DFT results

| formula | system | functional | remark | shortest bond length Si-Ti [Å] | longest bond length Si-Ti [Å] | bond length Si-Si [Å] | bond length Si-Al (to the adsorbate) [Å] |
|---|---|---|---|---|---|---|---|
| clean (001) face of TiSi2 in the C54 structure | surface Si atom (bonded to 4 Ti and Si, and to Al of the adsorbate; level with the adsorbate-free surface's top heavy atom) beside intact adsorbed AlEt3, at a coverage of 0.64/nm² | r²SCAN+rVV10 | the thin slab distorts; the surface is metastable, as it has a lower form | 2.53 | 2.81 | 2.58 | 2.54 |